* cubic MoZn12 (Im-3): optB88-vdW mean density of states in a window of roughly ±0.4 eV centred on EF 0.329 states/eV per atom
* cubic Ti3MnPt12 (Im-3m): GGA-PBEsol volume per atom 14.8 Å³/atom